r²SCAN predicts that CoW (10-10) in R-3m, rhombohedral (film 6.2 angstroms in thickness) has an E_vac − EF of 4.67 eV.

r²SCAN predicts that a Cd_{Lu} center in zircon-type VLuO4 in I4_1/amd, tetragonal (substituted fraction x = 1/8) has a ΔE_sub of 9.39 eV.

LDA gives CoTi2 in I4/mmm, tetragonal an average DOS within approximately ±0.2 eV of the Fermi level of 0.935 states/eV per atom, an average electron speed at the Fermi level of 2.595 10⁵ m/s and a maximum local spin moment of 0.000 Bohr magnetons.

EV93 gives Mg2Si in Pnma an average DOS within approximately ±0.4 eV of the Fermi level of 0.208 states/eV per atom.